Calculated properties

## spinel Ni2GeO4, Sn-on-Ni substitution, 6.25% Sn doping
r2SCAN meta-GGA results
remark: doubtful: the moment doesn't fit the electron count, so bands are partly filled on this k-mesh
net spin magnetic moment per cell: 28.52 μ_B
maximum local spin moment: 1.653 μ_B

## Al4Fe8U in I4/mmm, Co-on-Fe substitution (site 2 of 2), 12.5% Co doping
GGA-PBEsol results
remark: doubtful
lattice parameter a: 8.383 Å
c-axis lattice parameter: 4.688 Å
mean dopant-site bond length (CN = 10): 2.537 Å

## AlAgSiO4 in I-4, B-on-Si substitution, sublattice concentration 1/5
TM results
net spin magnetic moment per cell: 1 μ_B
maximum local spin moment: 0.134 μ_B

## Y3Si in Pnma, neutral Y vacancy (3-fold site), periodic cell with 32 atoms
r2SCAN meta-GGA results
avg. 1NN radial relaxation around the defect (+ outward, − inward): 0.049 Å
maximum host-atom displacement: 0.183 Å

## Hf2Zr2NbN5 in Imm2
PET-OMAD-S (machine-learned potential) results
bulk modulus B: 258 GPa

## Al8NP7 in P-4m2
MS2 results
theoretical largest energy gap near the Fermi level: 1.290 eV
theoretical ε(lowest unoccupied) − ε(highest occupied): 1.290 eV

## MoO3-II, Si-on-Mo substitution, sublattice concentration 1/8
r2SCAN+rVV10 results
lattice parameter a: 3.824 Å
unit-cell parameter b: 3.660 Å
c-axis lattice parameter: 7.104 Å
mean dopant-site bond length (CN = 4): 1.768 Å
change in cell volume per atom: -1.931 %

## Sc3NO3 in P2_1/m, H-on-O substitution (site 3 of 3), sublattice concentration 1/12
r2SCAN+rVV10 results
substitution energy E_sub: 5.77 eV